Calculated properties

Task: estimate the DFT (r2SCAN) result for a (001) film of ScTi3 (about 9 Å thick ({0001} on the underlying hexagonal axes), with La for the outermost Sc).
Answer: theoretical band gap 0.00 eV

Task: estimate the HSE06+D3(BJ) result for I substituting for S (site 3 of 6) in HfTaSnS6 (P3m1) (1 in 24).
Answer: electronic density of states near the Fermi level (within about 0.4 eV) 0.254 states/eV per atom

Q: What does vdW-DF-C09 give for S substituting for O in La4Cu2O (I4/mmm) (1 in 5) (remark: doubtful: it includes the strain energy of another functional's geometry)?
A: The ΔE_sub is 3.20 eV.

Q: What does hybrid DFT (HSE06) give for a (100) slab of Rh4Ni5 (parent-cubic {110} orientation, thickness of about 8 Å, with replacement of the outermost nickel by iron)?
A: The net magnetization is 1.33 μ_B/atom.

Q: What does DFT (PBEsol) give for monoclinic LuScMn2Fe2C4 (C2)?
A: The formation energy from the elements is -0.41 eV per atom.

Q: What does r2SCAN+D3(BJ) give for NbTa4Mo4 (Imm2)?
A: The electronic density of states near the Fermi level (within about 0.4 eV) is 0.740 states/eV per atom and the excess enthalpy over a mechanical mixture of I4/mmm NbMo8 and I4/mmm NbTa8 is -138.3 meV/atom.

Q: What does PET-OMat-S (machine-learned potential) give for the Vac_Ni^{0} defect (8-fold site) in monoclinic VNi2Te3 (P21/m) (vs. pure elements, 24 atoms/cell) (remark: doubtful: it includes the strain energy of another functional's geometry)?
A: The formation energy E_f is 0.87 eV.

Task: estimate the hybrid DFT (HSE06) result for the (010) surface of Fr2Zn2Te3 (C2/m) (4.5 Å film) (remark: doubtful: the cells may differ in a second way, such as a distortion that only some of them made, so their differences needn't come from the stated change).
Answer: ionisation energy 4.79 eV

Q: What does DFT (r2SCAN) give for the Bi_S defect (site 2 of 3) in trigonal Pb6S5Te (P-3m1) (1 out of 15)?
A: The lattice parameter a is 4.308 Å, the lattice constant c is 21.21 Å, the ⟨d⟩ from the doped site to its 6 NNs is 3.162 Å and the change in average atomic volume is 1.741 %.

Task: estimate the PBEsol+SOC result for the (110) surface of Fe4GaAl5 (P4/mmm) (4.1 Å film).
Answer: E_surf 1.72 J m-2

Q: What does hybrid DFT (HSE06) give for monoclinic Au4Cu2LiZn2 (C2/m)?
A: The electronic density of states near the Fermi level (within about 0.4 eV) is 0.220 states/eV per atom and the excess enthalpy over a mechanical mixture of C2/m Au4Cu2Zn3 and C2/m Au4Cu2Li3 is -5.730 meV/atom.

Task: estimate the MACE-MPA-0 (machine-learned potential) result for the Ga_In^{0} defect (site 4 of 4) in rhombohedral In4GaAl2As7 (R3m) (vs. pure elements, 42 atoms/cell).
Answer: formation energy E_f -0.23 eV